At the RPBE//r2SCAN+rVV10 level, the etch step *Ga + *OH + HCl(g) → *Ga-Cl + H2O(g) (HCl turning OH into H2O) on GaN(0001) surface with 3/4 ML OH and 1/4 ML H2O atop the surface Ga atoms (cell area 1.05 nm²) (remark: not checked against measurements; other bonds change too; the polar slab has an unscreened field; the surface is metastable, as it has a lower form) shows a net reaction energy including product desorption, relative to the separated reactants of -0.07 eV and a reaction energy before product desorption, relative to the separated reactants of 0.31 eV. At the RPBE-D3//r2SCAN+rVV10 level, AlEt3 adsorbed on amorphous InGaZnO4 with 6.9 OH per nm² (coverage 0.86 per nm², reacted: split into AlC4H10 (on O) and C2H5 (on Ga), 1 Al-C bond opened) (remark: not checked against measurements; one small patch, and a learned potential made the glass; counts from the monomer, though the vapour can be largely dimers; the surface is metastable, as it has a lower form; other products may be lower) shows a reactive adsorption energy from the gas (negative if exothermic) of -2.12 eV. According to r2SCAN-D4//ωB97X-D3(BJ), the gas-phase dissociative electron attachment e⁻ + AlCl(OSiMe3) → AlCl⁻ + OSiMe3 (remark: not checked against measurements) has a thermodynamic threshold (T = 0 K) of 3.49 eV. According to B2GP-PLYP-D3(BJ)//ωB97X-D3(BJ), the gas-phase dissociative electron attachment e⁻ + Mg(OH) → Mg + OH⁻ (remark: not checked against measurements) has a thermodynamic threshold (T = 0 K) of 1.36 eV. At the transition-state theory on HSE06-D3(BJ)//r2SCAN+rVV10 level, the reaction [C5H7O2]* + Mo(MeCp)(CO)2(NO) → [C5H7O2]Mo(MeCp)(CO)(NO)* + CO (Mo(MeCp)(CO)2(NO) = dicarbonyl(methylcyclopentadienyl)(nitrosyl)molybdenum) at a full inhibitor layer of acetylacetone (enol) (bound by Hacac + NH2* → C5H7O2* + NH3; 3.4 per nm²), less one molecule per cell, on amorphous Si3N4 with 4.3 NH2 and 4.3 NH per nm² (1.16 nm² cell, gas at 10 Pa) (remark: not checked against measurements; its edge-sharing tetrahedra may be unusually reactive; one patch of a glass that a learned potential made; the slab has a lower form; with estimated vibrations) shows a −kB d ln k_des/d(1/T) of the gaseous product at 250 °C of 0.15 eV and a base-10 logarithm of the product desorption rate constant in s⁻¹ at 250 °C of 12.4. According to r2SCAN-D4/SMD//B3LYP-D4, HF-induced Ge-H cleavage in GeH2(GeH3)-H (Ge cluster model, aqueous) (3 extra explicit H2O, [etchant] = 1 M, direct route, no adduct) (remark: this method missed its lab check; ωB97M-V's barriers for Ge and SiGe are far above those from measured etch rates) has a free energy of activation ΔG_act (25 °C, max. rise from reactants or any prior minimum) of 128.8 kJ mol⁻¹ and a lg(k/s⁻¹) per bond from Eyring theory at 25 °C and c(etchant) = 1 mol/L of -9.8. According to ωB97X-D3(BJ), gaseous SiCl2(OtBu)⁻ (singlet, anion of: (tert-butoxo)dichlorosilicon) has a zero-point energy of 3.524 eV. At the r2SCAN + Landauer transport level, Mn at the Σ11 STGB (boundary plane (113), tilt axis [1-10]) in fcc Cu (substitutional solute on the Cu site, 4.72 atoms nm⁻²) (remark: this method missed its lab check on pure metals' clean boundaries; what a magnetic solute adds depends strongly on the functional; may not be converged) shows a specific resistance, ↑ spin channel only of 0.151 fΩ m² and a specific resistance, ↓ spin channel only of 0.772 fΩ m². At the DFT-PBEsol level, Au5 cluster on Mo(110) (most stable cluster geometry obtained, surface reaction not included) (remark: the same calculation in r2SCAN+rVV10 missed its lab check; a larger cell may hold a lower, longer shape) shows a reaction energy for cluster(N) → cluster(N−1) + isolated adatom, all adsorbed of 0.18 eV. According to ωB97M-V//r2SCAN+rVV10, the reaction Hf* + 4 F* + 4 C2H6(g) → Hf vacancy + Hf(C2H5)4(g) + 4 HF(g) at a top Hf atom (originally bonded to 6 F) on (100)-oriented HfF4 surface (cell area 1.52 nm²) (remark: r2SCAN+rVV10 missed its lab check on which materials etch) has a net reaction energy per atom removed of 13.63 eV. At the RPBE//r2SCAN+rVV10 level, the reaction AsH3(g) → AsH2* + H* (dissociative adsorption) at the two atoms of one dimer (bare Si and bare Si) on clean Si(001)-2×1 with one As atom just underneath the site (surface supercell of 2.36 nm²) (remark: r2SCAN+rVV10 missed its lab check on barriers; its electronic state is in doubt) shows a transition-state energy relative to the adsorbed state of 0.59 eV and a reverse reaction barrier of 1.91 eV. At the ωB97M-V//ωB97X-D3(BJ) level, gaseous Hf(OiPr)⁺ (singlet, cation of: isopropoxohafnium) shows a singlet-to-triplet electronic energy change of 0.67 eV.